DFT results

RbMg4Sb3 [R-3m] by GW (G0W0 from HSE06) → theoretical band-gap energy 1.55 eV
MgCdO2 [Pmmn] by LDA → theoretical band-gap energy 1.02 eV
BaSnN2 [I-42d] by PBEsol+D3(BJ) → theoretical band-gap energy 1.53 eV
In3Al3As2Sb4 [P3m1], on the lattice of In3Al3P2Sb4 by HSE06 → theoretical band-gap energy 0.19 eV
CaCu4In [F-43m] by BLYP → theoretical band-gap energy 0.00 eV
InGaSTe [Pmn21] by N12-SX → theoretical band-gap energy 1.83 eV
LiAlO2 [P4_12_12] by rev-vdW-DF2 → theoretical band-gap energy 4.84 eV
KAuC2 [P4_2/mmc] by HSE06 → theoretical band-gap energy 2.98 eV